Calculated properties

| formula | space group | system | functional | remark | result |
|---|---|---|---|---|---|
| clean (101̄0)-oriented GaN surface | - | surface Ga atom (bonded to 3 N, and to O of the adsorbate; 0.1 Å below the adsorbate-free surface's top heavy atom) beside intact adsorbed MeOH, at a coverage of 1.01/nm² | r2SCAN+rVV10 | at best metastable, as a reacted form is lower | shortest bond length Ga-N 1.85 Å; longest bond length Ga-N 1.92 Å; bond length Ga-O (to the adsorbate) 2.04 Å |
| near-interfacial V_O defect with one H atom added, a-La₂O₃ on a-HfO₂ | - | 0.5 Å from interface 1 on the amorphous HfO₂ side | HSE06 | one site in one model; a metastable level; the glass itself may hold the carrier; the passivant doesn't stay bonded at the defect; includes a wider rearrangement of the stack; this method missed its lab check | transition level above valence band of amorphous La2O3 (+3/+2) 3.77 eV |
| indium gallium oxide (amorphous, 1 In per 1 Ga) | - | In atom (bonded to 6 O; to 5 O without the defect; 3.90 Å from the defect) at an O vacancy with one H 3.3 Å away (charge -1; as H on metal; the missing O was bonded to 1 In and 2 Ga; the metals nearest to the vacant site are In at 1.5 Å, Ga at 1.7 Å, Ga at 2.7 Å, Ga at 3.5 Å and In at 3.7 Å) | r2SCAN | such values missed their lab check, which had only other elements; a learned potential made the glass; metals trap two of the electrons, and in HSE06 such forms are almost never as stable as charge +1 | quadrupole coupling C_Q of ¹¹⁵In 242 MHz; field-gradient asymmetry η 0.26 |
| [WO(C₂O₄)₃]²⁻ dissolved in water | - | pentagonal bipyramidal, singlet, ligand bound by 6 carboxyl O; ligand, in any protonation state: oxalate | ωB97M-V/SMD//B3LYP-D4 with no outer waters | - | lowest Wiberg bond order from W to the ligand's carboxyl O 0.40; highest Wiberg bond order from W to the ligand's carboxyl O 0.57; Wiberg bond order from W to oxo 1.91 |
| B1 magnesia | - | substitutional Na on the Mg site complexed with substitutional Ti on the Mg site, most stable geometry for each charge state | DD-r2SCAN | not checked against measurements | transition level above valence band (0/-1) 6.40 eV; pressure coefficient of the transition level's height above the valence band (0/-1) 20 meV/GPa; pressure coefficient of the transition level's depth below the conduction band (0/-1) 45 meV/GPa |
| sinoite (disilicon dinitride oxide) | - | substitutional F on the O site, total magnetization (μB): 0 for q = +1, 1 for q = 0 | HSE06 | one charge is never the lowest (negative U); one vibration describes it poorly; from an extrapolated curve; such barriers missed their lab check, and real ones can be far lower | classical capture barrier from the configuration-coordinate curves (electron capture at charge +1) 0.21 eV; Marcus capture barrier (electron capture at charge +1) 0.06 eV; Marcus capture barrier (hole capture at charge 0) 0.22 eV |
| amorphous In-Ga oxide (In:Ga = 1:2) | - | O atom (bonded to 1 In and 2 Ga; 3.52 Å from the defect) at interstitial H (charge -1; as H on metal; nearest metals Ga at 1.5 Å, Ga at 2.5 Å, Ga at 3.0 Å, Ga at 3.1 Å and Ga at 3.3 Å) | r2SCAN | such values missed their lab check; a learned potential made the glass; usually not the lowest form at this charge | quadrupole coupling C_Q of ¹⁷O 6.38 MHz; field-gradient asymmetry η 0.27 |
| diffusion of the interstitial C along the coincidence interface of NiAl(110) with Ru(0001) | - | 8:15 coincidence cell, rotation angle 30°, Ru strained by -0.2% and -2.2% | PBEsol | the same calculation in r2SCAN missed its lab check; an idealized interface | migration barrier (along [001]) 1.95 eV; migration barrier (along [1-10]) 1.34 eV; migration barrier in the easiest direction minus the bulk's 0.92 eV; migration barrier in the easiest direction minus the bulk's, plus the segregation energy -1.49 eV |
| gas-phase ligand-exchange reaction WBr₅ + SiH(CH₃)₃ → WHBr₄ + SiBr(CH₃)₃ | - | - | ωB97X-D3(BJ) | - | activation entropy at 298 K and 1 bar (from separated reactants, doublet path) -184.2 J/(mol K); zero-point contribution to the activation enthalpy (from separated reactants, doublet path) 4.3 kJ/mol |
| AlN | P63mc | recoiling Al atom, wurtzite structure, bonded to 4 N, 192-atom cell at 0 K, kicked about 3° off [000-1], 69° from pointing at a bonded neighbour, on a line that passes 0.2 Å from the N atom 3.1 Å ahead, one trajectory after a recoil of 106 eV | HSE06 on r2SCAN geometries | not checked against measurements | energy stored in the relaxed damage 11.82 eV |
| homogeneous gas-phase silylation step WO₂Cl₂ + SiHCl₃ → WO₂(SiCl₃)Cl + HCl | - | - | ωB97M-V//ωB97X-D3(BJ) | not checked against measurements | activation enthalpy at 298 K (from separated reactants, singlet path) 186.6 kJ/mol |
| indium gallium oxide (amorphous, 3 In per 1 Ga) | - | In atom (bonded to 5 O; 3.86 Å from the defect) at an O vacancy (charge 0; the missing O was bonded to 4 In; nearest metals In at 1.5 Å, In at 2.2 Å, In at 2.2 Å, In at 2.5 Å and In at 3.7 Å) | r2SCAN | such values missed their lab check, which had only other elements; a learned potential made the glass | quadrupole coupling C_Q of ¹¹⁵In 205 MHz; field-gradient asymmetry η 0.67 |
| α-quartz SiO₂(0001) (9.7 geminal silanols nm⁻²) | - | band of the antisymmetric C-H stretch of CH3 bonded to Si (6 modes per cell) at the reacting site after the step O-H* + SiMe3(NMe2) → O-SiMe3* + HNMe2, slab model with a cell area of 1.4 nm² | rev-vdW-DF2 | not checked against measurements; the product may have lower forms | infrared intensity (per cell, field normal to the surface) 13 km/mol |
| gaseous NbF2Cl2 | - | name: dichlorodifluoroniobium | G0W0@ωB97X-D3(BJ)//ωB97X-D3(BJ) | not checked against measurements | binding energy of occupied level 7 (counted from the highest, with levels of like energy grouped) 13.6 eV; binding energy of occupied level 8 (counted from the highest, with levels of like energy grouped) 13.9 eV; binding energy of occupied level 9 (counted from the highest, with levels of like energy grouped) 15.8 eV; binding energy of occupied level 10 (counted from the highest, with levels of like energy grouped) 16.3 eV; binding energy of occupied level 11 (counted from the highest, with levels of like energy grouped) 16.7 eV; binding energy of occupied level 12 (counted from the highest, with levels of like energy grouped) 17.2 eV |
| O vacancy with added H near the Al₂O₃/In-terminated InAs(001) interface | - | 0.4 Å into the amorphous Al2O3 from interface 1, the upper cation-terminated (001) face of InAs against Al2O3 | TASK | one site in one model; one charge is only metastable; includes a wider rearrangement of the stack; the same calculation in HSE06 missed its lab check | transition level above valence band of InAs (+1/0) 1.64 eV; transition level above valence band of InAs (+1/-1) 1.30 eV |
| ordered Hf₀.₅Zr₀.₅O₂ | Pc | O-site vacancy complexed with the H interstitial, on the O sublattice with 2 Hf and 2 Zr neighbours, average bond length 2.19 Å, total magnetization 0 μB for q = -1 and 1 μB for q = -2, in a metastable structure at q = -2 | DD-r2SCAN | from an extrapolated curve; such values missed their lab check | relaxation energy (charge -2, from the geometry of charge -1) 0.75 eV; Huang Rhys factor (charge -2, from the geometry of charge -1) 20 |
| Ru2Si | Pnma | free-standing 0.8 nm thick (010) film, 4 atomic layers, 300 K, current along [001] | r2SCAN | not checked against measurements | ballistic conductance per width (Fermi level shifted by -0.2 eV) 3.41 G₀/nm; ballistic conductance per width (Fermi level shifted by -0.1 eV) 3.09 G₀/nm; ballistic conductance per width (Fermi level shifted by +0.1 eV) 3.84 G₀/nm; ballistic conductance per width (Fermi level shifted by +0.2 eV) 4.22 G₀/nm |
| CH₃OH on Ru(0001) precovered with C6H10 (2,3-dimethylbutadiene) at 1.3 per nm² | - | 1.59 nm² cell, dmbd: 2,3-dimethylbutadiene | rev-vdW-DF2 | this method missed its lab check on clean surfaces; the clean surface's cell may differ in width | change in adsorption energy from the clean surface (positive if weaker) 0.12 eV |
| dissociation of adsorbed SiH₂Cl₂ into SiHCl₂* and H* on Si-terminated WSi₂(112) (tetragonal phase) bearing 4.8 CH₃ per nm² | - | periodic surface cell of 1.24 square nanometres | RPBE//rev-vdW-DF2 | the surface itself rearranges; the layer rearranges into a higher form than its reference, and a lower one may exist; the saddle is mainly another motion than the bond's breaking | reverse activation barrier from the separately adsorbed products 1.00 eV |
| amorphous 2:1:2 indium-gallium-zinc oxide | - | O atom (neighbours Ga at 1.95 Å (which has 4 O), Ga at 1.99 Å (4 O), Zn at 2.11 Å (5 O), In at 2.33 Å (5 O); 1.64 Å from the defect) at an O vacancy (charge +2; the missing O was bonded to 2 In, 1 Ga and 1 Zn; nearest metals Ga at 1.6 Å, Zn at 1.9 Å, In at 2.5 Å, In at 2.7 Å and In at 3.3 Å), broadened by 1 eV, energy scale aligned to the experimental peak of ZnO | r2SCAN with half a core hole | not checked against measurements; a learned potential made the glass; includes a lasting rearrangement of the glass | peak cross-section of the O K-edge absorption (1st of 2 peaks) 1.35 Mb; peak cross-section of the O K-edge absorption (2nd of 2 peaks) 0.68 Mb |
| IrSi | Pnma | He trapped at a vacancy of Si | RPBE on rescaled r2SCAN geometries | not checked against measurements | log10 of the vacancies per host atom needed to trap half of the He (100 °C) -25.7; log10 of the vacancies per host atom needed to trap half of the He (400 °C) -14.7; log10 of the vacancies per host atom needed to trap half of the He (800 °C) -9.7 |
| (CH₃)₃CNH₂* → CH₃C(CH₂)(CH₃)NH₂* + H* on Mo(110) already carrying 8.0 × 10¹⁴ Cl adatoms/cm² | - | periodic surface cell of 1.12 square nanometres | r2SCAN+rVV10//rev-vdW-DF2 | the same calculation in rev-vdW-DF2 missed its lab check on clean surfaces' barriers; the barrier may be too high, as the path starts above the reactants' lowest state | energy of the transition state relative to the gas-phase reactant 0.91 eV; energy of the transition state less that on the clean surface, both relative to the gas 1.75 eV |
| Si₀.₅Ge₀.₅(100)-(2×1), with one H on each dimer atom | - | etch step (*Si)2(*SiH)GeF + HF(g) → (*Si)2GeF2 + *SiH2 (HF breaking the Ge-Si dimer bond), 1.22 nm² cell, Ge site starting with one 1.76 Å bond to F and 2.40, 2.41 and 2.45 Å bonds to Si | r2SCAN+rVV10 | this method missed its lab check on barriers; one random arrangement of the alloy | activation barrier (from the adsorbed state) 1.64 eV |
| Ge-H cleavage reaction between the NH₂O⁻ anion and SiGe in aqueous media (cluster model: GeH(SiH₃)₂-H) | - | 3 more waters included explicitly, 1 mol dm⁻³ etchant, proceeds directly with no adduct | ωB97M-V/SMD//B3LYP-D4 | this method missed its lab check; the change with temperature is unreliable; ωB97M-V's barriers for Ge and SiGe are far above those from measured etch rates | Gibbs energy barrier at 80 °C (largest rise from the reactants or any minimum reached first) 131.6 kJ/mol; log10 of the Eyring rate per bond in s⁻¹ (80 °C, 1 mol/L of etchant) -6.6 |
| RuTi intermetallic | Pm3̄m | Ta diffusion via vacancies, initial configuration Ta on Ru site plus V(Ru), ground-state pair has Ta shifted to the Ti site | optB86b-vdW on r2SCAN geometries | not checked against measurements; the host rearranges differently round the pair and the lone vacancy | solute-vacancy binding energy (positive if they attract) -0.52 eV |
| interstitial N at the coincidence interface of NiAl(110) with N-terminated wurtzite AlN(000-1) | - | one solute atom per 0.93 nm², with AlN strained 3.7% and -2.7% to fit a 8:11 surface-cell match at 12.4° rotation | r2SCAN | this method missed its lab check; an idealized interface, with no sites tried inside the AlN; on the faces it's nearly two separate defects; the conductor would break within itself first | Rice-Wang change in the work of separation per solute atom (negative if embrittling) (solute on the NiAl fracture surface) 0.08 eV; change in the work of separation per area (solute on the NiAl fracture surface) 0.01 J/m² |
| Mg-doped polar orthorhombic ZrO₂ (Pca2₁) with Mg on 6.25% of cation sites and charge-compensating vacancies on 3.12% of O sites | - | 0% biaxially strained (111) film, disorder represented by a single Zr₃₀Mg₂O₆₂ SQS, concerted polarization flip along the tetragonal pathway | HSE06 on r2SCAN+rVV10 geometries | the tetragonal structure is distorted | computed band gap (at the transition state) 5.49 eV |
| aqueous reaction of H₃PO₄ with MoO₂(OH)-NHMoO₂OH (a model cluster for the oxidised surface of molybdenum nitride) that breaks the Mo–N bond | - | microsolvated by 3 additional H2O, etchant at 1 M, associative route (new group binds the metal first), not the lowest identified | LC-ωPBE-D3(BJ)/SMD//B3LYP-D4 | this method missed its lab check; rough, as a constrained structure stands in for a saddle; the metal has fewer neighbors than in many solids, so may react far more easily than its film; the metal may hold too few waters; ωB97M-V's barriers on metals are below measured ones; forms with a further bridge, which can be much lower, were left out | Gibbs energy barrier at 25 °C (largest rise from the reactants or any minimum reached first) 23.1 kJ/mol |
| β-Si3N4(0001) with 6.0 NH2 and 6.0 NH per nm² | - | reaction N-SiH2(NHtBu)* + NH2 → N-SiH2(NH2)* + NHtBu (ligand's substitution by a radical; following N-H* + SiH2(NHtBu)2 → N-SiH2(NHtBu)* + tBuNH2; the grafted Si is bonded to one NH of the surface), 1.50 nm² cell | HSE06-D3(BJ)//r2SCAN+rVV10 | not checked against measurements | reaction energy (from the separated reactants to the separated products) -0.23 eV; reaction energy (from the separated reactants to the adsorbed products, before desorption) -0.62 eV; desorption energy of the gaseous product 0.38 eV |
| amorphous 2:1:3 indium-gallium-zinc oxide | - | O atom (bonded to 1 Ga and 3 Zn at 1.84 to 2.15 Å), defect-free quenched configuration #6 | LAK on r2SCAN geometries | such values missed their lab check; a learned potential made the glass | quadrupole coupling C_Q of ¹⁷O -2.97 MHz |
| amorphous Ga2O3 | - | reaction Ga-O + H2 → Ga-H + H-O of one molecule with one Ga-O bond, at one 1.84 Å bond picked as typical, with the attacked Ga bonded to 5 O, and the leaving O to 3 Ga at angles of 99° and 129° to the bond, at the transition state | r2SCAN+rVV10 | a learned potential made the glass; other bonds change too; reducing the cations instead may be far more favourable; the attacked bond doesn't fully break | Bader charge of the attacked Ga 1.88 e; Bader charge of the leaving O -1.24 e; Bader charge of the molecule's attacking H -0.34 e; Bader charge of the transferred H 0.35 e |
| reaction in which HF₂⁻, accompanied by NH₄⁺, splits the Si–N bond of the silicon nitride model fragment Si(NH₂)₂(OH)-N(SiH₃)₂ in an aqueous medium | - | explicit solvation by 3 extra waters, 1 molar etchant in preassociated form, associative channel, distinct from the lowest channel identified | PBE0-D3(BJ)/SMD//B3LYP-D4 | this method missed its lab check; ωB97M-V's Si-N barriers are far below those from measured etch rates | Gibbs energy barrier at 25 °C (largest rise from the reactants or any minimum reached first) 86.0 kJ/mol |